First-principles data

- Bi2MnTiO6 [P21]: a switching path (energies and Berry phases in r2SCAN+U) ideal switching field 6.1 MV/cm
- Hf3TaBe4Ge4 [P-3m1], (01-14) surface: DFT (r2SCAN) surface energy 1.46 J/m²
- hexagonal Mo2Os7C [P-6m2, hexagonal]: DFT (r2SCAN) bulk modulus 393 GPa
- BaOs2Ir2B4 [P-4]: DFT (r2SCAN) energy of formation -0.34 eV per atom
- orthorhombic CaVO3 [Pnma, orthorhombic], double counting: following, bands: r2scan, kelvin: 600, wavelength: 5000: r2SCAN+DMFT at 600 K with no U on the anions, paramagnetic, from the conductivity under 0.5 eV plasma energy of the conductivity under 0.5 eV by DMFT 3.30 eV
- BaSi7P10 [P1]: DFT (r2SCAN) energy of formation -0.37 eV per atom
- rhombohedral BiTiSe2 [R-3m, rhombohedral]: r2SCAN+rVV10 (remark: the magnetic order is undecided) largest atomic moment 0.17 μB, magnetisation 0.00 T, size of the spin polarisation at Fermi level 0.00 %, lead of parallel spins over the best other order -1 meV per magnetic atom
- Mo2Ga2C [P63/mmc], (0001) surface: DFT (r2SCAN) work function 4.58 eV
- CuAu-ordered GaAlN2 [P-4m2], temperature: 300, grain: 20, mass of: Al, mass: 69.7: Boltzmann equation in r2SCAN, with Al's mass set to 69.7 share of the lattice thermal conductivity that is tunnelling between modes at 300 K by the Boltzmann equation in r2SCAN, with one element's mass changed 0.02 %, share of the heat-carrying phonons' scattering that is by four-phonon collisions at 300 K by the Boltzmann equation in r2SCAN, with one element's mass changed 5.9 %, free path beyond which half of the heat is carried at 300 K by the Boltzmann equation in r2SCAN, with one element's mass changed 240.4 nm, lattice thermal conductivity along a at 300 K by the Boltzmann equation in r2SCAN, with one element's mass changed 231.08 W/(m K), lattice thermal conductivity along b at 300 K by the Boltzmann equation in r2SCAN, with one element's mass changed 231.08 W/(m K), lattice thermal conductivity along c at 300 K by the Boltzmann equation in r2SCAN, with one element's mass changed 215.75 W/(m K)
- orthorhombic GdCuO3 [Pbcm, orthorhombic]: DFT (r2SCAN) largest atomic moment 6.86 μB, magnetisation 0.00 T, lead of parallel spins over the best other order -2 meV per magnetic atom
- Y2Os3Cu [R-3m]: DFT (r2SCAN) energy of formation -0.29 eV per atom
- cubic Zr2MoTc [Fm-3m, cubic]: DFT (PBEsol) density 8.92 g/cm³, energy above competing phases 109 meV/atom, states at Fermi level 1.21 per eV per atom
- triclinic Y2Be2(BO3)3(OH)·H2O [P1, triclinic]: r2SCAN+rVV10 calculated band gap 5.95 eV
- tetragonal Mg5Zr2Sb4 [P-4m2, tetragonal]: DFT (PBEsol) density 4.95 g/cm³, energy above competing phases 39 meV/atom, states at Fermi level 0.23 per eV per atom
- Nb13Ge3 [Fm-3], (111) surface: DFT (r2SCAN) work function 3.81 eV
- LiBa2UO4N [Cmme]: DFT (r2SCAN) density 6.73 g/cm³, energy above competing phases 64 meV/atom, cohesive energy 5.72 eV/atom
- monoclinic Lu2Hf2O7 (lutetium hafnate) [C2/m, monoclinic]: DFT (r2SCAN) net moment 0.00 μB per atom
- Li2Pd3 [R-3m]: DFT (r2SCAN) density 7.92 g/cm³, energy above competing phases 54 meV/atom, cohesive energy 3.41 eV/atom, states at Fermi level 0.44 per eV per atom
- rhombohedral Ir3B2 [R-3c, rhombohedral]: DFT (r2SCAN) shear modulus 78 GPa, Young's modulus 215 GPa
- rhombohedral Ca2Mg2(CN2)N2 [R-3m, rhombohedral]: HSE06, of the electrons alone, at long wavelengths birefringence 0.216, refractive index 2.025
- orthorhombic GeBr2 (germanium dibromide) [Cmcm, orthorhombic]: r2SCAN+rVV10 energy of formation -0.54 eV per atom
- tetragonal Pd4Cu2S [P4/mmm, tetragonal]: DFT (r2SCAN) volume 14.3 Å³ per atom
- rhombohedral ordered ZnGa0.5Al0.5 [R-3m, rhombohedral]: r2SCAN+rVV10 energy above competing phases 49 meV/atom, states at Fermi level 0.32 per eV per atom
- rhombohedral LaFe6Pt2InSb24 [R-3, rhombohedral]: DFT (r2SCAN) net moment 0.00 μB per atom